DFT-r2SCAN gives an ultrathin sheet of WMoTe₄ an EA of 3.85 eV.

SevenNet-l3i5 (machine-learned potential) predicts that Cd4Te3Se (space group P-43m) (+1% biaxial strain in the (111) plane, other dimensions held) has a ΔE vs. the undeformed cell of 1.792 meV/atom and a mean in-plane normal stress in the tension-positive convention of 0.810 GPa.